| Compound | Case | Functional | Remark | E − E_V of amorphous Si3N4 for the vertical 0 → -1 transition [eV] | Energy gained by relaxing the defect in charge state -1 from the geometry of charge state 0 [eV] | E − E_V of amorphous Si3N4 for the vertical -1 → 0 transition [eV] | Energy gained by relaxing the defect in charge state 0 from the geometry of charge state -1 [eV] | Mass-weighted structural difference between the equilibrium geometries in charge states 0 and -1 [amu^½ Å] |
|---|---|---|---|---|---|---|---|---|
| missing N atom near the SiO2-on-Si3N4 interface | 6.2 Å into the amorphous Si3N4 from interface 2, at a site bonded to 3 Si | HSE | one site in one model; this method missed its lab check | 3.74 | 1.01 | 1.71 | 1.03 | 2.0 |